DFT results

FNa₂Te₂Y [Cmmm] by DFT-PBE → E_f -1.67 eV/atom
Ge₂STe [Pm] by DFT-HSE06 (remark: doubtful: the step to a band edge, which was taken from another method's bands, may not hold here) → calculated bandgap energy 0.33 eV